Computed values

TM predicts that TlSe-type In0.5Ga0.5Se has a DOS within ~0.4 eV of EF of 0.130 states/eV per atom. PBEsol gives LaYCd6 [P4/mmm] a DOS within ~0.4 eV of EF of 0.370 states/eV per atom, an arithmetic mean of the Voigt and Reuss shear moduli of 24.73 GPa, a Hill Young's modulus EH of 65.84 GPa, a C11 of 105.1 GPa, a C12 of 35.39 GPa and a C13 of 55.09 GPa. HSE06 gives neutral V_Se (6-fold site) in Ba3La3MgSe8 [R-3m] (periodic cell with 30 atoms) a DOS within ~0.4 eV of EF of 0.267 states/eV per atom. BLYP gives a neutral B-on-Ru antisite in LaRuCoB2 [I-4m2] (25-atom cell) a DOS within ~0.4 eV of EF of 0.543 states/eV per atom. HSE06 gives GeMg2PtSr [I4mm] a DOS within ~0.4 eV of EF of 0.350 states/eV per atom. LDA gives Cu4Pt3 [R3] a DOS within ~0.4 eV of EF of 0.705 states/eV per atom. GAM predicts that neutral H_i in AuIn4Ni [P4/mmm] (periodic cell with 24 atoms) has a DOS within ~0.4 eV of EF of 0.363 states/eV per atom. OFR2 predicts that Sb substituting for Se (4-fold site) in Np2Se5 [P42/nmc] (10% Sb) has a DOS within ~0.4 eV of EF of 1.161 states/eV per atom, a spin polarization near EF of 67.62 %, a total spin moment ms of the cell of 12.11 μ_B and a max. atomic spin moment ms of 3.331 μ_B. PBEsol gives neutral V_Sr (site 2 of 2) in Fe2O9SnSr3 [P-3] (periodic cell with 45 atoms) a DOS within ~0.4 eV of EF of 0.266 states/eV per atom, a spin polarization near EF of -12.32 %, a total spin moment ms of the cell of 21.12 μ_B and a max. atomic spin moment ms of 2.918 μ_B. r2SCAN predicts that AuHfIn [P-6m2] (remark: doubtful) has a DOS within ~0.4 eV of EF of 0.441 states/eV per atom. PBEsol predicts that neutral V_Nb in ordered Ta0.25Nb0.75C [Pm-3m] (periodic cell with 32 atoms) has a DOS within ~0.4 eV of EF of 0.339 states/eV per atom. HISS predicts that I_S (2-fold site) in ordered In0.5Al0.5S [C2/m] (site fraction 1/16) has a DOS within ~0.4 eV of EF of 0.048 states/eV per atom. vdW-DF3-opt2 predicts that V2W [P6_3/mmc] has a DOS within ~0.4 eV of EF of 0.839 states/eV per atom. HSE06+D3(BJ) predicts that Nb2PtS8Ti [P3m1] has a DOS within ~0.4 eV of EF of 0.267 states/eV per atom. PBEsol+SOC predicts that Zn_Mn in GaGeMn [P4/nmm] (site fraction 1/8) has a DOS within ~0.4 eV of EF of 0.554 states/eV per atom and a magnitude of the largest atomic orbital magnetic moment of 0.031 μ_B. HSE06 gives LaPbRuSi [P2_1/m] a DOS within ~0.4 eV of EF of 0.301 states/eV per atom. rMS-RPBEl predicts that Cd_Zn (site 2 of 3) in Au3Ba2SnZn4 [C222] (site fraction 1/12) has a DOS within ~0.4 eV of EF of 0.494 states/eV per atom. r2SCAN gives neutral Sn_Pd in Ba2PPd6Sn [R-3m] (periodic cell with 30 atoms) (remark: doubtful: the average over energy may be far from the value at the Fermi level itself, and can even change the other way) a DOS within ~0.4 eV of EF of 0.388 states/eV per atom. BEEF-vdW gives ordered W0.75Mo0.25 [Fm-3m] (remark: doubtful) a DOS within ~0.4 eV of EF of 0.569 states/eV per atom. r2SCAN+SOC predicts that GeLa3S2 [P-3m1] has a DOS within ~0.4 eV of EF of 0.427 states/eV per atom. LDA predicts that Ni4Si4Zr3 [Immm] has a DOS within ~0.4 eV of EF of 0.420 states/eV per atom. PBEsol gives neutral Sn_Si (site 4 of 4) in Si4Sn3 [C2/m] (periodic cell with 42 atoms) a DOS within ~0.4 eV of EF of 0.055 states/eV per atom. rMS-RPBEl predicts that AgAu2Mg2Sc2Zn [P-4m2] has a DOS within ~0.4 eV of EF of 0.497 states/eV per atom. r2SCAN+D3(BJ)-ATM+SOC predicts that TiNb3C2N2 [I4/mmm] has a DOS within ~0.4 eV of EF of 0.402 states/eV per atom.